DFT results

* hexagonal YMg₂Cu₉ (P6₃/mmc), r2SCAN structure: DFT (PBEsol) ρλ along the a axis at constant λ 19.8 ×10⁻¹⁶ Ω m², ρ₀λ product along c (constant mean free path approximation) 7.97 ×10⁻¹⁶ Ω m², resistivity × mean free path (constant MFP, based on direction-averaged conductivity) 13.3 ×10⁻¹⁶ Ω m²
* α-MoB: TASK (remark: not checked against measurements) ρλ along the a axis at constant λ 9.27 ×10⁻¹⁶ Ω m², ρ₀λ product along c (constant mean free path approximation) 14.0 ×10⁻¹⁶ Ω m², (ρ₀λ)_avg, average over transport directions, constant mean free path 10.4 ×10⁻¹⁶ Ω m²